DFT results

Task: estimate the r²SCAN result for Fe2 Pt2 Rh3 (space group Cmmm).
Answer: volume 14.1 Å³/atom

Task: estimate the r²SCAN+rVV10 result for C13H21NO4S (space group C2).
Answer: volume 7.8 Å³/atom

Q: What does r²SCAN+rVV10 give for CsHoS2 (space group P63/mmc)?
A: The volume is 28.1 Å³/atom.

Q: What does r²SCAN+U give for Fe3 O8 Te1 (space group P2)?
A: The volume is 10.4 Å³/atom.

Q: What does r²SCAN give for La15 Sc1 Y4 (space group P4/mmm)?
A: The volume is 36.8 Å³/atom.

Task: estimate the r²SCAN+rVV10 result for Ce1 K2 Se4 Y1 (space group P2/m).
Answer: volume 29.9 Å³/atom

Q: What does r²SCAN+rVV10 give for Cu2 I3 Rb1 (space group Pnma)?
A: The volume is 32.9 Å³/atom.

Task: estimate the r²SCAN result for Co6 La5 (space group Cmmm).
Answer: volume 23.3 Å³/atom